Simulation summary

Q: What does DFT (r2SCAN) give for ZrPtZn intermetallic (P-62m)?
A: The N(EF) with SOC is 0.53 per eV per atom and the binding energy per atom relative to free atoms (SOC included) is 4.97 eV atom⁻¹.

Task: estimate the r2SCAN+rVV10 result for La6SbSe2S3 (C2/m).
Answer: N(EF) with SOC 0.46 per eV per atom

Task: estimate the DFT (r2SCAN) result for rocksalt thorium nitride.
Answer: N(EF) with SOC 0.50 per eV per atom

Q: What does DFT (r2SCAN) give for Sc4Ta2In3N3 (C2/c)?
A: The N(EF) with SOC is 0.25 per eV per atom.

Task: estimate the DFT (r2SCAN) result for La12RuIr6 intermetallic (R-3).
Answer: N(EF) with SOC 0.53 per eV per atom and binding energy per atom relative to free atoms (SOC included) 5.41 eV atom⁻¹

Q: What does DFT (r2SCAN) give for Mg2Pd3Sb (P-3m1)?
A: The N(EF) with SOC is 0.34 per eV per atom.

Task: estimate the DFT (r2SCAN) result for the americium cadmium phosphide AmCd3P3 (P6_3/mmc).
Answer: N(EF) with SOC 0.34 per eV per atom

Task: estimate the DFT (r2SCAN) result for ZrPt9Sb2 (P4/mmm).
Answer: N(EF) with SOC 0.55 per eV per atom

Task: estimate the DFT (r2SCAN) result for Sr2TiPt4Sn3 intermetallic (P-4m2).
Answer: N(EF) with SOC 0.47 per eV per atom

Q: What does DFT (r2SCAN) give for ordered Ba0.8Sr0.2Au (P4/mmm)?
A: The N(EF) with SOC is 0.75 per eV per atom.

Q: What does DFT (r2SCAN) give for Pt3Cu2Au intermetallic (P-3m1)?
A: The N(EF) with SOC is 0.45 per eV per atom.

Q: What does DFT (r2SCAN) give for BaFePu2N4 (Cmcm)?
A: The N(EF) with SOC is 0.59 per eV per atom.

Task: estimate the DFT (r2SCAN) result for the tantalum molybdenum gallium carbide TaMoGaC (P-6m2).
Answer: N(EF) with SOC 0.38 per eV per atom

Q: What does r2SCAN+rVV10 give for Cs2SbBr5Cl (I4mm)?
A: The N(EF) with SOC is 0.41 per eV per atom.

Q: What does DFT (r2SCAN) give for Ta3Al5 intermetallic (Cmmm)?
A: The N(EF) with SOC is 0.39 per eV per atom and the binding energy per atom relative to free atoms (SOC included) is 5.33 eV atom⁻¹.

Q: What does DFT (r2SCAN) give for YAuZn3 intermetallic (P2_1/m)?
A: The N(EF) with SOC is 0.38 per eV per atom.

Task: estimate the DFT (r2SCAN) result for the tantalum manganese silicide Ta2MnSi3 (P6_3/mmc).
Answer: N(EF) with SOC 0.37 per eV per atom and binding energy per atom relative to free atoms (SOC included) 5.82 eV atom⁻¹

Q: What does DFT (r2SCAN) give for the hafnium tin antimonide HfSnSb (P4/nmm)?
A: The N(EF) with SOC is 0.38 per eV per atom.

Q: What does r2SCAN+rVV10 give for the thallium manganese scandium telluride Tl3Mn2ScTe6 (C2/m)?
A: The N(EF) with SOC is 0.39 per eV per atom.

Task: estimate the r2SCAN+rVV10 result for the cesium rhodium uranium selenide CsRhUSe3 (Cmcm).
Answer: N(EF) with SOC 0.37 per eV per atom

Task: estimate the DFT (r2SCAN) result for MgZrHg2 intermetallic (P4/mmm).
Answer: N(EF) with SOC 0.53 per eV per atom

Task: estimate the r2SCAN+rVV10 result for La4RhPtTe2 (P2/m).
Answer: N(EF) with SOC 0.59 per eV per atom

Task: estimate the DFT (r2SCAN) result for MgSn (Amm2).
Answer: N(EF) with SOC 0.43 per eV per atom

Task: estimate the DFT (r2SCAN) result for Sr2Pt2Al intermetallic (Fdd2).
Answer: N(EF) with SOC 0.46 per eV per atom

Q: What does DFT (r2SCAN) give for MgCu9Sb2 (R-3m)?
A: The N(EF) with SOC is 0.25 per eV per atom.

Q: What does DFT (r2SCAN) give for Zr4C3Sb (P63/mmc)?
A: The N(EF) with SOC is 0.24 per eV per atom.

Q: What does DFT (r2SCAN) give for Ca2ZnSn3 intermetallic (P6_3/mmc)?
A: The N(EF) with SOC is 0.10 per eV per atom.

Task: estimate the DFT (r2SCAN) result for the nickel manganese neptunium sulfide NiMnNp2S5 (Cmc2_1).
Answer: N(EF) with SOC 0.58 per eV per atom

Q: What does DFT (r2SCAN) give for Ca2Ir2Zn3 intermetallic (C2/m)?
A: The N(EF) with SOC is 0.45 per eV per atom and the binding energy per atom relative to free atoms (SOC included) is 3.47 eV atom⁻¹.

Task: estimate the DFT (r2SCAN) result for the scandium platinum carbide Sc3PtC4 (Immm).
Answer: N(EF) with SOC 0.17 per eV per atom and binding energy per atom relative to free atoms (SOC included) 6.54 eV atom⁻¹

Q: What does DFT (r2SCAN) give for the calcium neptunium plutonium nitride Ca3Np2PuN6 (C2/m)?
A: The N(EF) with SOC is 0.42 per eV per atom.

Q: What does DFT (r2SCAN) give for HfZrTiNi3PdAs4 (Pm)?
A: The N(EF) with SOC is 0.18 per eV per atom.